According to r2SCAN, ZrTm4N5 (C2/m, monoclinic) has a formation energy from the elements of -2.12 eV atom⁻¹.
According to r2SCAN+rVV10, SrSCl (Cmce, orthorhombic) has a crystal density of 3.33 g/cm³, an energy above the lowest-energy combination of other phases of 79 meV atom⁻¹ and a cohesive energy (E_coh) of 4.33 eV atom⁻¹.
At the r2SCAN level, Co2HfSi2 (I4/mmm, tetragonal) shows a net magnetic moment μ of 0.00 Bohr magnetons per atom.
At the r2SCAN level, AlGd3O (Pm-3m, cubic) shows a net magnetic moment μ of 0.00 Bohr magnetons per atom.